{"compound": "LaRu₂Si₂", "space_group": "I4/mmm", "method": "LAK", "theoretical E_g [eV]": 0.00, "observed": "band gap = 0 eV (ThCr2Si2 type, a metal, no gap)"}
{"compound": "matlockite (PbFCl)", "method": "DFT-LDA", "effective mass of electrons [m_0]": 0.42}
{"compound": "rock-salt calcium sulfide", "system": "uniaxially strained by +1% along [001]", "method": "DFT (PBEsol)", "remark": "doubtful", "effective mass of electrons [m_0]": 0.40}
{"compound": "SnGe", "space_group": "F-43m", "system": "-3% biaxial strain in the (001) plane", "method": "PET-OMAD-S (machine-learned potential)", "mean atomic volume [Å3/atom]": 27.7}